Simulation summary

| Formula | Space group | Case | Theory | Remark | Result | experimental value |
|---|---|---|---|---|---|---|
| Zr2Hf4C5N | C2 | - | PBEsol | doubtful: it includes the strain energy of another functional's geometry | alloy formation enthalpy from the Immm parent compounds ZrHf2N3 and ZrHf2C3 -36.90 meV/atom | - |
| Cu2GeSe3 | Cc | neutral Cu-on-Ge antisite, 36-atom cell, from the pure elements | r2SCAN | - | formation energy 0.2 eV | - |
| MgZn3Si4O12 | No. 5 | - | PBEsol | doubtful | hole eff. mass (directional harmonic avg.) 3.306 m0 | - |
| ordered MgS0.5Se0.5 (11-20) | No. 156 | 8.3 Å film | HSE06@PBE | - | E_vac − E_CBM 3.1 eV | - |
| Hf2ZrS6 | No. 12 | - | PBE+D3(BJ) | - | hole eff. mass (directional harmonic avg.) 0.636 m0 | - |
| Bi3Sb3Se4Te5 | - | V_{Se}⁰ (next to 2 Bi and 4 Sb) in a sheet, 30-atom cell | LDA | - | thickness between the outermost atoms 7.161 angstrom; average outward relaxation of the first-neighbor shell around the defect -0.122 angstrom; maximum displacement of a host atom from its unrelaxed position 0.202 angstrom | - |
| ordered Ta0.2Nb0.8N | No. 187 | - | PET-OMAD-S (machine-learned potential) | - | bulk modulus K 300 GPa | - |
| rock-salt CdS | Fm-3m | (001) surface, 13.6 Å film | LAK | - | E_vac − E_CBM 4.5 eV | CdS (P63mc): electron affinity 4.5 eV (n-type) |
| InGaAl2O6 | No. 146 | - | SevenNet-0 (machine-learned potential) | - | volume per atom 11 Å³/atom | - |
| ordered Ge0.5Si0.5O2 (001) | No. 4 | 21.1 Å film | HSE06@PBE | - | theoretical direct band gap 4.903 eV | - |
| SnGeSi2O8 | No. 1 | - | LDA | - | theoretical E_gap 2.9 eV | - |
| Nb2CN | No. 164 | V_{Nb}⁰, 36-atom cell | PBEsol | - | density of electronic states g(E) within roughly 0.4 eV on either side of the Fermi level 0.368 states/eV per atom | - |